Computed values

Calculations on a neutral Pb vacancy in Pb2CoTeO6 [C2/m] (30-atom cell) with DFT-HSE06 (remark: doubtful: a label or description may not fit the structure that was computed) yield a mean outward NN displacement Δr around the defect of 0.195 angstrom.

With DFT-r2SCAN, we obtain for a neutral Si-on-Ge antisite in Nb2Ni2GeSi [P4mm] (24-atom cell) a mean outward NN displacement Δr around the defect of -0.033 angstrom and a maximum atomic displacement in the host lattice of 0.047 angstrom.

With DFT-r2SCAN, we obtain for a neutral Ba-on-Pb antisite (site 1 of 2) in BaPb2Ti3O9 [Pm] (30-atom cell) a mean outward NN displacement Δr around the defect of 0.026 angstrom and a maximum atomic displacement in the host lattice of 0.048 angstrom.

With DFT-HSE06, we obtain for a neutral S-on-Se antisite in Ag2HgGeS2Se2 [C2] (32-atom cell) a mean outward NN displacement Δr around the defect of -0.095 angstrom and a maximum atomic displacement in the host lattice of 0.175 angstrom.

Calculations on a neutral Ir vacancy in BaIrRhP2 [I-4m2] (25-atom cell) with DFT-r2SCAN yield a mean outward NN displacement Δr around the defect of -0.096 angstrom and a maximum atomic displacement in the host lattice of 0.105 angstrom.

With DFT-r2SCAN, we obtain for a neutral aluminum-on-titanium antisite defect in TiCo4Al3 [I4/mmm] (periodic cell with 32 atoms) a mean outward NN displacement Δr around the defect of -0.017 angstrom and a maximum atomic displacement in the host lattice of 0.023 angstrom.

Calculations on a neutral silicon-site vacancy (3-fold site) in Si6C5Ge [C222] (periodic cell with 48 atoms) with DFT-r2SCAN yield a mean outward NN displacement Δr around the defect of 0.006 angstrom and a maximum atomic displacement in the host lattice of 1.785 angstrom.

Calculations on a neutral tellurium-on-zinc antisite defect in CdZn3S3Te [R3m] (periodic cell with 32 atoms) with DFT-HSE06 yield a mean outward NN displacement Δr around the defect of 0.263 angstrom and a maximum atomic displacement in the host lattice of 0.390 angstrom.

Calculations on a neutral Al-on-Zr antisite in ZrGaAl2 [I4/mmm] (36-atom cell) with DFT-r2SCAN yield a mean outward NN displacement Δr around the defect of -0.007 angstrom and a maximum atomic displacement in the host lattice of 0.034 angstrom.

Calculations on a neutral antimony-site vacancy in GaGe2Sb [I-42d] (periodic cell with 32 atoms) with DFT-r2SCAN yield a mean outward NN displacement Δr around the defect of -0.064 angstrom and a maximum atomic displacement in the host lattice of 0.094 angstrom.

With DFT-r2SCAN, we obtain for a neutral cadmium-site vacancy (site 4 of 6) in Cd6SeTe5 [P3m1] (periodic cell with 36 atoms) a mean outward NN displacement Δr around the defect of -0.223 angstrom and a maximum atomic displacement in the host lattice of 0.277 angstrom.

Calculations on a neutral magnesium-on-zinc antisite defect (15-fold site) in MgCu6Zn6 [P6/mmm] (periodic cell with 39 atoms) with DFT-r2SCAN yield a mean outward NN displacement Δr around the defect of 0.022 angstrom and a maximum atomic displacement in the host lattice of 0.059 angstrom.